Calculated properties

wurtzite AlN (P63mc), Ga on Al's site next to a vacancy of Al, charge -1, spin 1, about C1 symmetry, nucleus: N with 3 Al at 1.80 to 1.82 Å, 3.45 Å from the atom with the most spin by HSE06 hybrid DFT → ¹⁴N isotropic hyperfine coupling constant 3.41 MHz, ¹⁴N anisotropic hyperfine constant b (A∥ = a + 2b) 2.24 MHz, ¹⁴N nuclear quadrupole coupling constant 0.34 MHz, electric field gradient asymmetry parameter 0.75, Voronoi spin population of the atom 0.091 electrons, l = 0 projected spin population in the atom's PAW sphere 0.004 electrons
gallium nitride, magnesium incorporated on the gallium sublattice paired with zinc incorporated on the gallium sublattice, charge 0, spin 1, about Cs symmetry, nucleus: N with 3 Ga at 1.92 to 1.94 Å and 1 Zn at 2.01 Å, 3.22 Å from the atom with the most spin, mean of 2 alike by PBEsol on HSE06 geometries (remark: probably depends on the cell's size; not a gapped ground state in this method) → ¹⁴N isotropic hyperfine coupling constant 2.17 MHz, ¹⁴N anisotropic hyperfine constant b (A∥ = a + 2b) 2.21 MHz, Voronoi spin population of the atom 0.120 electrons
zinc-blende boron nitride, silicon incorporated on the boron sublattice paired with a missing boron atom, charge +1, spin 3/2, about Cs symmetry, nucleus: N with 3 B at 1.52 to 1.53 Å, 2.85 Å from the atom with the most spin, mean of 2 alike by r2SCAN on HSE06 geometries (remark: in a test radical the isotropic part was over 25% off the all-electron value) → ¹⁴N isotropic hyperfine coupling constant 20.9 MHz, ¹⁴N anisotropic hyperfine constant b (A∥ = a + 2b) 11.8 MHz